Rh7Zn (Fm-3m) / DFT-r2SCAN / ε2^inter(3 eV) 13 / ε2^inter(5 eV) 4.8
Y3MgPd8 (R3m, No. 160) / DFT-r2SCAN / ε2^inter(0.5 eV) 87 / ε2^inter(0.75 eV) 73 / ε2^inter(1 eV) 37 / ε2^inter(1.25 eV) 28 / ε2^inter(1.5 eV) 20 / ε2^inter(2 eV) 23
Hf3PdAl3Si2 (P-62m) / DFT-r2SCAN / ε2^inter(0.5 eV) 63 / ε2^inter(0.75 eV) 41 / ε2^inter(1 eV) 36 / ε2^inter(1.25 eV) 30 / ε2^inter(1.5 eV) 27 / ε2^inter(2 eV) 23
ZrAgIn (P63/mmc, No. 194) / DFT-r2SCAN / ε2^inter(3 eV) 11 / ε2^inter(5 eV) 13
Sr2CaMg3Sn4 (P-4m2, No. 115) / DFT-r2SCAN / ε2^inter(0.5 eV) 20 / ε2^inter(0.75 eV) 12 / ε2^inter(1 eV) 6.5 / ε2^inter(1.25 eV) 6.1 / ε2^inter(1.5 eV) 8.8 / ε2^inter(2 eV) 20
Ca5Zn2Sn5 (Immm, No. 71) / DFT-r2SCAN / ε2^inter(0.5 eV) 33 / ε2^inter(0.75 eV) 19 / ε2^inter(1 eV) 13 / ε2^inter(1.25 eV) 15 / ε2^inter(1.5 eV) 18 / ε2^inter(2 eV) 21
Ag7Zn5 (C2/m) / DFT-r2SCAN / ε2^inter(3 eV) 6.5 / ε2^inter(5 eV) 3.3
TmZn2 (Imma, No. 74) / DFT-r2SCAN / ε2^inter(0.5 eV) 55 / ε2^inter(0.75 eV) 61 / ε2^inter(1 eV) 46 / ε2^inter(1.25 eV) 24 / ε2^inter(1.5 eV) 19 / ε2^inter(2 eV) 12